Simulation summary

compound & case & functional & formation energy relative to the unstrained crystal at -1.5% hydrostatic volume strain, defect charge 0 [meV] & formation energy relative to the unstrained crystal at +1.5% hydrostatic volume strain, defect charge 0 [meV] & change in defect formation energy at -2% biaxial strain in the (001) plane, most favorable orientation, charge state 0 [meV] & change in defect formation energy at +2% biaxial strain in the (001) plane, most favorable orientation, charge state 0 [meV] & strain-induced shift in formation energy for the lowest-energy defect orientation, uniaxial stress along [110], -1% strain, q = 0 [meV] & strain-induced shift in formation energy for the lowest-energy defect orientation, uniaxial stress along [110], +1% strain, q = 0 [meV] \\
\hline
α-germanium & F–Sb complex (Fᵢ–Sb_Ge), ground-state structure at each charge state q & HSE & 115 & -109 & 202 & -187 & 47 & -48 \\